First-principles data

Within HSE06 hybrid DFT, monoclinic BaPbCo2Fe2F12 (Cc, No. 9) is found to have a largest atomic moment of 3.42 μB, a magnetisation of 0.08 T and a lead of parallel spins over the best other order of -40 meV per magnetic atom.
tetragonal Co2Be3Si (P4mm, No. 99) was studied in r2SCAN meta-GGA (remark: the magnetic order is undecided), where its magnetic moment equals 0.10 μB per atom.
trigonal LiThSnP3 (P-3m1, No. 164) was studied in r2SCAN+rVV10, harmonic, where its lowest optical phonon at Γ (negative if imaginary) by r2SCAN equals 28 cm⁻¹, its highest phonon at Γ without the LO shift by r2SCAN equals 420 cm⁻¹, its lowest phonon among the waves that double the cell (negative if imaginary) by r2SCAN equals 11 cm⁻¹, its most imaginary phonon (negative, or 0 if there is none) by r2SCAN equals 0 cm⁻¹, its top of the phonon spectrum by r2SCAN equals 436 cm⁻¹ and its mean phonon frequency by r2SCAN equals 214 cm⁻¹.
Within r2SCAN meta-GGA, a neutral vacancy on the oxygen sublattice in monoclinic Ca2MgMoO6 (P2_1/c, No. 14) (μ_O at the O-rich limit) is found to have a formation energy of 5.14 eV.
NaNi28Zn22Ga5 (C2/m) was studied in r2SCAN meta-GGA, where its shear modulus equals 69 GPa and its Young's modulus equals 181 GPa.
tetragonal Ti3Pd2Te (I4/mmm, No. 139) was studied in r2SCAN meta-GGA, where its shear modulus equals 25 GPa and its Young's modulus equals 63 GPa.
Within r2SCAN meta-GGA, tetragonal Sr4ON2 (I4/mmm, No. 139) is found to have a volume of 21.6 Å³ per atom.
Within r2SCAN+rVV10, antiperovskite Sr3GeO(001) surface (Pnma, No. 62) (remark: perhaps lowered by a distortion) is found to have a surface energy of 0.75 J/m².
Within r2SCAN meta-GGA, trigonal Li2Mg3Ni(01-11) surface (P-3m1, No. 164) (spin polarisation off) is found to have a work function of 3.16 eV.
TlBi6FeGe4Te18 (P-3m1) was studied in r2SCAN+rVV10, where its bulk modulus equals 18 GPa.
triclinic KNa5(C2O4)3 (P-1, No. 2) was studied in r2SCAN+rVV10, where its calculated band gap equals 3.74 eV.
Within r2SCAN meta-GGA, Pt4AsTe3 (R-3m) is found to have a shear modulus of 20 GPa and a Young's modulus of 50 GPa.
BaGd7Sc8O15F (Cm) was studied in r2SCAN meta-GGA, where its volume equals 18.0 Å³ per atom.
monoclinic MgAl2SiP4 (Pc, No. 7) was studied in r2SCAN meta-GGA, where its formation energy equals -0.61 eV per atom.
Within r2SCAN meta-GGA, monoclinic LaNiGa(011) surface (P2_1/c, No. 14) (spin polarisation off) is found to have a work function of 2.64 eV.
monoclinic ZnTaNbO6 (C2/m, No. 12) was studied in r2SCAN0, where its volume equals 11.3 Å³ per atom.